Simulation summary

crystal & space group & case & theory & remark & surface energy per unit area [J/m2] \\
\hline
tetragonal SnAu$_{2}$(101) slab & I4/mmm & 13.6 Å film & PBEsol & - & 0.8 \\
orthorhombic Bi$_{3}$La$_{7}$N$_{2}$(010) slab & Cmmm & 12.7 Å film & HISS & doubtful: it includes the strain energy of another functional's geometry & 0.2 \\
Ca3Pd2Au & P4/mmm & (110) surface, 9.9 Å film & HSE06 & doubtful: it includes the strain energy of another functional's geometry & 0.6 \\
In2O3 & R-3 & (11-20) surface, 5.5 Å film & PET-OMAD-S (machine-learned potential) & - & 1.1 \\
tetragonal NbTaC$_{2}$(100) slab & P4/nmm & 6.3 Å film & HSE06 & doubtful: it includes the strain energy of another functional's geometry & 3.5 \\
monoclinic MnBSi(010) slab & P2$_{1}$/m & 4.3 Å film & MACE-MPA-0 (machine-learned potential) & - & 1.7 \\
orthorhombic Pt$_{5}$Cr(010) slab & Cmmm & 5.8 Å film & PET-OMat-S (machine-learned potential) & - & 1.7 \\
Ta4Nb & I4/m & (001) surface, 9.8 Å film & PET-OMat-S (machine-learned potential) & - & 2.4 \\
hexagonal Ga$_{3}$NiSc$_{3}$Ge$_{2}$(10$\bar{1}$0) slab & P$\bar{6}$2m & 22.9 Å film & HSEsol & doubtful: it includes the strain energy of another functional's geometry & 1.2 \\
tetragonal Cu$_{4}$Zr$_{3}$Sc(110) slab & P4/mmm & 4.5 Å film & r2SCAN & - & 1.6 \\
rhombohedral ScCaSe$_{2}$(11$\bar{2}$0) slab & R$\bar{3}$m & 3.9 Å film & HSE06 & doubtful: it includes the strain energy of another functional's geometry & 0.7 \\
PdAuIn & R-3m & (11-20) surface, 4.4 Å film & SevenNet-0 (machine-learned potential) & - & 0.6 \\
orthorhombic Co$_{3}$Si(001) slab & Cmcm & 3.6 Å film & PET-OMat-S (machine-learned potential) & - & 2.4 \\
monoclinic CdLiRbS$_{2}$(010) slab & C2/m & 6.3 Å film & PET-OMAD-S (machine-learned potential) & - & 0.4 \\
tetragonal CrV$_{2}$Ti(110) slab & P4/mmm & 4.1 Å film & r2SCAN+rVV10 & - & 2.7 \\
BaCa2Br6 & P-31m & (11-20) surface, 7.4 Å film & HSE06 & - & 0.2 \\
tetragonal YMg$_{2}$Sr(110) slab & P4/mmm & 5.6 Å film & optB88-vdW & doubtful: it includes the strain energy of another functional's geometry & 0.8 \\
La2ScZn & P4mm & (110) surface, 5.0 Å film & r2SCAN & - & 0.9 \\
InGa4AsSb4 & Cm & (010) surface, 8.6 Å film & r2SCAN & - & 0.5 \\
tetragonal In$_{2}$IrO$_{6}$(001) slab & P4$_{2}$/mnm & 14.7 Å film & r2SCAN & - & 1.7 \\
tetragonal Al$_{3}$CoRhIr(110) slab & P4mm & 8.3 Å film & PET-OMat-S (machine-learned potential) & - & 1.9 \\
CaCuBi & Pnma & (010) surface, 9.2 Å film & PBEsol & - & 0.8 \\
TiVGe & Pnma & (100) surface, 13.2 Å film & PBEsol & doubtful: the cells may be in different spin or electronic states, so their differences needn't come from the stated change & 2.9 \\
AlBNP & P3m1 & (11-20) surface, 7.9 Å film & PET-OMat-S+D3(BJ) (machine-learned potential) & - & 1.7 \\
tetragonal Ag$_{5}$Au$_{4}$(100) slab & I4/mmm & 8.6 Å film & r2SCAN & - & 1.1 \\
tetragonal PtFe$_{2}$Mn(100) slab & I4/mmm & 7.2 Å film & HSE12s & not the ground state; doubtful: it includes the strain energy of another functional's geometry & 1.4 \\
MgZr2Sn & I4/mmm & (100) surface, 6.5 Å film & HSE06 & doubtful: it includes the strain energy of another functional's geometry & 1.4 \\
rhombohedral LaCaPTe(11$\bar{2}$0) slab & R3m & 6.5 Å film & HSE12 & doubtful: it includes the strain energy of another functional's geometry & 1.0 \\
ZrTi2C3 & I4/mmm & (110) surface, 8.9 Å film & HISS & doubtful: it includes the strain energy of another functional's geometry & 1.7 \\
orthorhombic Ti$_{5}$Te(100) slab & Cmmm & 4.0 Å film & HSE03 & doubtful: it includes the strain energy of another functional's geometry & 1.6 \\
orthorhombic RhHfAs(010) slab & Pnma & 7.8 Å film & r2SCAN & - & 2.0 \\
tetragonal Ga$_{2}$PSb(110) slab & I$\bar{4}$2d & 4.1 Å film & PBEsol & - & 0.5 \\